DFT results

Al5PAs4 [R3m], (11-20) surface, 8.0 Å film by WC => ionization potential (IP) 5.4 eV
La2O2Se(11-20) surface [No. 164], slab thickness = 4.0 Å by PBE => ionization potential (IP) 4.4 eV
C [Fd-3m], (110) surface, 10.1 Å film, hydrogen-capped by SCC-DFTB+LJ (tight binding) => computed band gap 7.2 eV [experiment: bulk C (diamond, Fd-3m): band gap = 5.3 eV (298 K)]
SnZrF6 [No. 13], 2D slab, 2-layer slab by PBE0@PBE => ionization potential (IP) 7.5 eV
ordered CdS0.5Te0.5(11-20) surface [No. 160], slab thickness = 4.4 Å by PBE0@PBE => electron affinity (EA) 3.1 eV
ZrCl3 [No. 193] by PBE (remark: doubtful) => density of states within about 0.4 eV of the Fermi energy 0.266 states/eV per atom
NiAs-type ZrTe [No. 194] by PBEsol => lattice parameter a 3.690 Å, unit-cell parameter c 7.864 Å, mass per unit volume 7.835 g cm⁻³, mean nearest-neighbour (NN) spacing 2.899 Å, shortest interatomic contact 2.899 Å [experiment: a = 3.953, c = 6.647 Å (NiAs type)]
Heusler VCo2Si(110) surface, slab thickness = 6.0 Å by PBE => work function Φ 4.6 eV
NiO8ICl [No. 146], 2D slab, 2-layer slab by LDA (remark: doubtful) => electron effective mass 4.95 mₑ
Li3Al2 [No. 166], Al-site Zn, x_Zn = 12.5% by PW91 => density of states within about 0.4 eV of the Fermi energy 0.227 states/eV per atom
ZnS, (110) thin film, ca. 10 Å thick by PBEsol => computed band gap 2.4 eV
In2B3N5 [No. 44] by PET-OMAD-S (machine-learned potential) => ΔE_f -0.4 eV atom⁻¹
ordered CdS0.5Se0.5(11-20) surface [No. 156], slab thickness = 8.4 Å by HSE06@PBE => electron affinity (EA) 4.0 eV
orthorhombic MoGe2(001) surface, slab thickness = 8.5 Å by MACE-MPA-0 (machine-learned potential) => surface energy per unit area 2.0 J/m^2
CdZn5S3Te3 [P3m1], P substituting for Te (next to 1 Cd and 3 Zn), 1 in 9 by AM05 (remark: doubtful) => total magnetization of the cell 0.210 Bohr magnetons, max. atomic spin moment m_s 0.045 Bohr magnetons
Y5Ir3 [P4/ncc] by PBE => density of states within about 0.4 eV of the Fermi energy 0.678 states/eV per atom